We ran r2SCAN+rVV10 on the reaction Sb(CH3)3(g) → Sb(CH3)2* + CH3* (dissociative adsorption; Sb(CH3)2 goes to the Ge adatom and CH3 to the Ge rest atom) at an adatom and the nearest rest atom (bare Ge and bare Ge) on clean Ge(111)-2×2 with adatoms (1.66 nm² cell) (remark: its electronic state is in doubt) and found that its zero-point energy correction to the activation energy from the adsorbed state is -0.05 eV and its zero-point vibrational contribution to the energy of the activated complex, relative to the separated reactants is -0.02 eV.

We ran r2SCAN+rVV10 on the reaction O-Si(OH)(OEt)2* + H2O → O-Si(OH)2(OEt)* + EtOH (co-reactant's ligand exchange; following O-H* + Si(OEt)4 → O-Si(OEt)3* + EtOH and then O-Si(OEt)3* + H2O → O-Si(OH)(OEt)2* + EtOH; the grafted Si is bonded to one O of the surface) on α-cristobalite SiO$_2$(101) slab with 4.9 single Si–OH groups per square nanometer of surface (lateral cell size 1.63 nm²) and found that its zero-point energy correction to the activation barrier from the adsorbed state is -0.10 eV, its zero-point correction to E$_{TS}$ − E(separated reactants) is 0.02 eV, its zero-point correction to the adsorption energy of the unreacted molecule is 0.12 eV and its vibrational zero-point energy of the separated products relative to the separated reactants is 0.05 eV.

When the reaction Si-H* + SiH3(NMe2) → Si-SiH3* + HNMe2 (ligand exchange on a hydrogen-ended surface) on Si(100)-(2×1), with one H on each dimer atom (1.18 nm² cell) is calculated with r2SCAN+rVV10, the zero-point energy correction to the activation barrier from the adsorbed state is 0.11 eV, the zero-point correction to E$_{TS}$ − E(separated reactants) is 0.13 eV, the zero-point correction to the adsorption energy of the unreacted molecule is 0.02 eV and the vibrational zero-point energy of the separated products relative to the separated reactants is 0.07 eV.

When the etch step CF3I(g) → CF3 (on 1 O and 1 Ti) + I (on 1 Ti) (CF3I breaking its C-I bond) on bare (101)-oriented anatase TiO$_2$ surface (1.16 nm² slab model) is calculated with r2SCAN+rVV10, the ZPE correction to the activation energy from the adsorbed state is -0.04 eV, the zero-point energy difference, transition state minus isolated reactants is -0.02 eV, the ΔZPE for reactant adsorption is 0.02 eV and the ΔZPE of reaction, from isolated reactants to product is 0.04 eV.

When the etch step (*Si)2Si(OH)2 + H2O(g) + H2O(g) → (*Si)Si(OH)3 + *SiH + H2O(g) (H2O breaking the Si-Si back bond, with a second H2O as the proton's relay; once the site has reacted with 1 H2O) on Si0.5Ge0.5(100)-(2×1), with one H on each dimer atom (at the Si that starts bonded to O at 1.64, O at 1.65, Si at 2.36 and Si at 2.36 Å, whose 2.36 Å bond breaks, 1.22 nm² cell) is calculated with r2SCAN+rVV10 (remark: one random arrangement of the alloy), the ZPE correction to the activation energy from the adsorbed state is -0.03 eV, the zero-point energy difference, transition state minus isolated reactants is 0.18 eV, the E$_{coads}$(with ZPE) − E$_{coads}$(without ZPE) for both molecules before reaction is 0.21 eV and the vibrational zero-point energy of the separated products relative to that of the separated reactants is 0.03 eV.